DFT results

| Crystal | Space group | System | Theory | Remark | Initial-state ΔEB(Sc 2p), defective minus perfect crystal, for a single atom 2.1 Å from the defect centre (lower signed value of 2 site types there) [eV] | Sc 2p BE shift vs. defect-free bulk in the initial-state approximation (single atom 2.1 Å from the defect centre, higher-valued of 2 environments at this distance) [eV] | Sc 2p ΔBE (initial state, defective minus perfect crystal, 2-atom average at 2.2 Å from the defect center) [eV] |
|---|---|---|---|---|---|---|---|
| cubic Sc₂O₃ | Ia-3 | vacant O site (Va_O), charge 0 | r2SCAN | such values missed their lab check, which had only other elements | -0.18 | -0.09 | -0.32 |